[GGA-PBEsol] TaCo2Ni (#119), +1.5% shear, axes [100] and [001]: mean density of states in a window of roughly ±0.2 eV centred on EF = 0.819 states/eV per atom, Fermi velocity averaged over the Fermi surface = 2.307 10⁵ m/s, spin polarization near the Fermi level = -45.89 %, highest spin moment of any atom = 0.899 μB, energy difference ΔE with respect to the unstrained lattice = 1.235 meV/atom, shear stress = 2.228 GPa
[GGA-PBEsol] CrPd3 (#139), (001) in-plane biaxial strain of -1.6%: mean density of states in a window of roughly ±0.2 eV centred on EF = 1.272 states/eV per atom, spin polarization near the Fermi level = 56.06 %, highest spin moment of any atom = 2.601 μB, magnetocrystalline anisotropy energy E_MCA (positive favors an easy axis) = -0.028 meV/atom, magneto-crystalline anisotropy energy (MAE) per volume (positive values favour an easy axis) = -0.326 MJ/m³, orbital magnetic moment μL of the most magnetic species = 0.029 μB